Calculated properties

formula; symmetry; system; functional; remark; result
α-quartz silica; P3_221; Ga-Mg pair (Ga_Si–Mg_Si), net charge -1 e; r²SCAN; such values missed their lab check; "initial-state O 1s binding-energy shift from the perfect crystal (one atom 1.2 Å from the defect's centre) 0.97 eV; initial-state O 1s binding-energy shift from the perfect crystal (one atom 2.1 Å from the defect's centre) 1.29 eV; initial-state O 1s binding-energy shift from the perfect crystal (one atom 2.3 Å from the defect's centre, the lower in value of 2 sorts there) -2.76 eV; initial-state O 1s binding-energy shift from the perfect crystal (one atom 2.3 Å from the defect's centre, the higher in value of 2 sorts there) -1.25 eV; initial-state O 1s binding-energy shift from the perfect crystal (one atom 2.4 Å from the defect's centre) -1.45 eV; initial-state O 1s binding-energy shift from the perfect crystal (one atom 3.1 Å from the defect's centre, the lower in value of 2 sorts there) -2.72 eV"
Ni(CH2CHCH2)2* → Ni(CH2CHCH2)(CH2CCH2)* + H* on the Ni-terminated (100) surface of δ-Ni2Si (b < a < c setting) with 2.9 CH2CHCH2/nm² preadsorbed; -; lateral cell area: 1.05 nm²; RPBE//rev-vdW-DF2; "the layer rearranges into a higher form than its reference, and a lower one may exist; it binds differently on the clean surface"; energy of the transition state less that on the clean surface, both relative to the gas 2.87 eV
aqueous Si-Si bond cleavage of Si(OH)2-Si by HF2⁻ plus NH4⁺, ten-atom silicon cage capped with H, edge site, as on the (100) face (cluster model); -; extra explicit H2O: 3, etchant: 1 mol/L, preassociated, mechanism: associative; LC-ωPBE-D3(BJ)/SMD//B3LYP-D4; "this method missed its lab check; the change with temperature is unreliable"; log10 of the Eyring rate per bond in s⁻¹ (80 °C, 1 mol/L of preassociated etchant) 2.2
amorphous Ga2O3; -; "O atom (bonded to 3 Ga; 2.79 Å from the defect) at an O vacancy holding one H (charge +1; as H on metal; the missing O was bonded to 3 Ga; nearest metals Ga at 1.7 Å, Ga at 1.9 Å, Ga at 2.3 Å, Ga at 3.0 Å and Ga at 3.7 Å)"; LAK on r2SCAN geometries; "such values missed their lab check; a learned potential made the glass"; quadrupole coupling C_Q of ¹⁷O 4.52 MHz
splitting of the SiF-Si bond by NH2O⁻ at a (111)-type corner atom of a water-solvated ten-atom silicon cage with dangling bonds saturated by hydrogen; -; 3 extra explicit H2O, [etchant] = 1 M, associative pathway; ωB97M-V/SMD//B3LYP-D4; this method missed its lab check; "Gibbs energy of the reactant complex relative to the separated reactants (25 °C) 23.9 kJ/mol; Gibbs energy of the first transition state relative to the separated reactants (Si-O forms, 25 °C) 29.5 kJ/mol; Gibbs energy of the first intermediate relative to the separated reactants (adduct, 25 °C) -22.3 kJ/mol; Gibbs energy of the second transition state relative to the separated reactants (Si-O forms and Si-Si breaks, 25 °C) 22.9 kJ/mol; Gibbs energy of the second intermediate relative to the separated reactants (with the bond broken and a new group on the center, 25 °C) 13.8 kJ/mol; Gibbs energy of the third transition state relative to the separated reactants (H transfer, 25 °C) 14.7 kJ/mol"
interfacial Pd in the Rh(111)/SiO2(0001) coincidence interface (crystalline SiO2, α-quartz structure, O-terminated); -; one impurity atom per 0.81 nm², near-coincidence match of 13:4 surface cells, in-plane rotation 13.9°, misfit accommodated by straining SiO2 -1.5% and -1.5%; r²SCAN; "not checked against measurements; an idealized interface, with no sites tried inside the SiO2"; segregation energy from a substitutional site in bulk Rh (negative if bound) (most stable site) -0.53 eV
a-GaZnO (Ga:Zn = 2:1); -; "Ga atom (bonded to 4 O; 3.49 Å from the defect) at an O vacancy with one H 2.6 Å away (charge -1; as H on metal; the missing O was bonded to 3 Ga; the metals nearest to the vacant site are Ga at 1.4 Å, Ga at 1.6 Å, Ga at 2.2 Å, Ga at 3.4 Å and Zn at 3.4 Å)"; HSE06 on r2SCAN geometries; "such values missed their lab check; a learned potential made the glass; metals trap two of the electrons; the sign means little, as η is near 1"; quadrupole coupling C_Q of ⁷¹Ga -27.5 MHz
the reaction CH3NH* → CH3* + NH* on Al/Cu-terminated η2-CuAl(001) (axes b < c < a); -; -; optB88-vdW//rev-vdW-DF2; not checked against measurements; reaction energy (each species adsorbed separately) -0.16 eV
amorphous phase of In-Ga-Zn-O with 2:3:1 cation stoichiometry; -; O atom (bonded to 2 Ga and 1 Zn at 1.84 to 2.01 Å), quenched sample no. 3, free of defects; HSE06 on r2SCAN geometries; "such values missed their lab check; a learned potential made the glass"; quadrupole coupling C_Q of ¹⁷O 4.91 MHz
α-Al2O3; R-3c; Cr on Al's site, charge -2, spin 5/2, about C3 symmetry, nucleus: O with 4 Al at 1.86 to 1.98 Å, 2.99 Å from the atom with the most spin, mean of 3 alike; HSE06; -; "isotropic ¹⁷O hyperfine coupling a -4.55 MHz; axial ¹⁷O hyperfine coupling b (A∥ = a + 2b) -0.74 MHz; quadrupole coupling eQVzz/h of ¹⁷O 2.27 MHz; field-gradient asymmetry η 0.42; net spin on the atom (in its Voronoi cell) 0.030 electrons; net s spin on the atom (in its PAW sphere) 0.002 electrons"
monoclinic hafnium oxide; P2_1/c; W-vacancy pair (W_Hf–V_Hf), charge -1, spin 1/2, about C1 symmetry, nucleus: Hf with 7 O at 2.04 to 2.26 Å, 4.28 Å from the atom with the most spin; DD-PBE0 on HSE06 geometries; this charge is never the stable one; net spin on the atom (in its Voronoi cell) 0.001 electrons
clean (111)B surface of InAs with 2×2 reconstruction; -; reaction SiH4(g) → SiH3* + H* (dissociative adsorption) at two atoms of one trimer (bare As and bare As), lateral cell area of 1.92 nm²; transition-state theory on ωB97M-V//r2SCAN+rVV10; r2SCAN+rVV10 missed its lab check on barriers; "log10 of the rate of crossing the barrier in s⁻¹ (from the gas at 1 Torr, per free site, 400 °C) -11.7; log10 of the rate of crossing the barrier in s⁻¹ (from the gas at 1 Torr, per free site, 550 °C) -8.9; log10 of the rate of crossing the barrier in s⁻¹ (from the gas at 1 Torr, per free site, 700 °C) -7.0; log10 of the rate constant of crossing the barrier in s⁻¹ (from the adsorbed state, 400 °C) -5.4; log10 of the rate constant of crossing the barrier in s⁻¹ (from the adsorbed state, 550 °C) -2.3; log10 of the rate constant of crossing the barrier in s⁻¹ (from the adsorbed state, 700 °C) -0.1"
an α-In2Se3-type monolayer of GaInSSe2 (Se-Ga-S-In-Se from the bottom); -; the polar form is the one with its fourfold metal below, lowest form kept from a search in a 1×1 cell, on the polar form's lattice, space group P3m1; r2SCAN+rVV10; "not checked against measurements; only roughly relaxed, and may have returned to the polar or another known form"; "energy relative to the polar form 9.00 meV per 5-atom cell; magnitude of the electrostatic potential step across it 1.52 V; thickness between its outer atomic planes 6.28 Å"
reaction Al(iPr-amd)(CH3)2* → Al(iPr-amd)(CH3)* + CH3* on Al-terminated Ni2Al3(10-11); -; iPr-amd: N,N'-diisopropylacetamidinate; rev-vdW-DF2; "this method missed its lab check; the barrier may be too low, as DFT didn't follow the whole path; the barrier may be far too high, as the path may not begin at the reactant's lowest pose"; "activation barrier from the adsorbed reactant 0.65 eV; energy of the transition state relative to the gas-phase reactant -1.07 eV"
amorphous In-Ga oxide (In:Ga = 1:2); -; "O atom (bonded to 1 In and 2 Ga; 3.63 Å from the defect) at interstitial H (charge +1; as a hydroxyl; nearest metals Ga at 2.3 Å, Ga at 2.4 Å, In at 2.8 Å, Ga at 3.0 Å and Ga at 3.0 Å)"; LAK on r2SCAN geometries; "such values missed their lab check; a learned potential made the glass"; quadrupole coupling C_Q of ¹⁷O 3.71 MHz
bare, unpassivated (001) surface of the C54 polymorph of TiSi2; -; Ti atom (bonded to 4 F, and to 2 Si of the surface) of intact adsorbed TiF4, adsorbate coverage of 0.64 per nm²; r2SCAN ΔSCF on r2SCAN+rVV10 geometries; "not checked against measurements; the thin slab distorts; the surface is metastable, as it has a lower form; less sure for a transition metal in a compound"; "core-level Ti 2p3/2 binding-energy shift (relative to Ti bonded to 4 F in gaseous TiF4, after adding the adsorbate-free surface's work function) -8.02 eV; initial-state part of the Ti 2p3/2 shift (relative to Ti bonded to 4 F in gaseous TiF4, after adding the adsorbate-free surface's work function) -2.50 eV; final-state (screening) part of the Ti 2p3/2 shift (relative to Ti bonded to 4 F in gaseous TiF4, after adding the adsorbate-free surface's work function) -5.52 eV"
amorphous In2O3; -; O atom (bonded to 3 In at 2.11 to 2.13 Å), quenched sample no. 6, free of defects; HSE06 on r2SCAN geometries; "such values missed their lab check; a learned potential made the glass"; quadrupole coupling C_Q of ¹⁷O 4.74 MHz
initially bare 4H-SiC(11-20), after adsorbing 18.6 H per nm²; -; 1.07 nm² cell; HSE06//r2SCAN+rVV10; "a rebuilt layer, which a real surface needn't reach; r2SCAN+rVV10 missed its lab check on level shifts"; shift of the vacuum level from the unmodified surface (against the potential deep in the slab) -0.81 eV
O at the bcc W Σ5 (310)[001] symmetric tilt GB; -; area per solute atom of 0.79 nm²; PBEsol; the same calculation in r2SCAN missed its lab check; segregation energy from an interstitial site in bulk W (negative if bound) (most stable site) -2.66 eV
tetragonal germanium dioxide; -; Rh incorporated on the Ge sublattice, Δμi = 0 for all elements, relative to the elemental phases; r2SCAN with HSE06 band edges; not checked against measurements; "formation energy with Fermi level in mid gap 3.07 eV; most stable charge with Fermi level in mid gap 0.00 e"
gas-phase ion-pair formation e⁻ + VCl3(NHtBu) → VCl2(NHtBu)⁺ + Cl⁻ + e⁻; -; -; r2SCAN-D4//ωB97X-D3(BJ); not checked against measurements; thermochemical threshold energy at 0 K 7.69 eV
(2×1)-reconstructed Si(100) surface with each dimer atom capped by a single H; -; "band of the rock of CH3 bonded to C (the 2nd highest in wavenumber of 5 such; 4 modes per cell) at the reacting site after the step Si-H* + Mo(NtBu)2(NMe2)2 → Si-Mo(NtBu)2(NMe2)* + HNMe2, A_cell = 1.2 nm²"; r2SCAN+rVV10; the product may have lower forms; "harmonic wavenumber of the band's lowest mode 1036 cm-1; harmonic wavenumber of the band's highest mode 1042 cm-1"
MeOH adsorbed on GaN(10-10), with one OH on each top Ga and one H on each top N; -; coverage 1.01 × 10¹⁴ cm⁻², molecular state; ωB97M-V//r2SCAN+rVV10; not checked against measurements; adsorption energy (negative if bound) -0.72 eV
a-InGaO (In:Ga = 1:5); -; "O atom (bonded to 1 In and 2 Ga; 3.62 Å from the defect) at an O vacancy holding two H (charge 0; as two H on metals; the missing O was bonded to 3 Ga; nearest metals Ga at 2.0 Å, Ga at 2.1 Å, Ga at 2.5 Å, Ga at 3.4 Å and In at 3.5 Å)"; LAK on r2SCAN geometries; "such values missed their lab check; a learned potential made the glass"; quadrupole coupling C_Q of ¹⁷O 5.18 MHz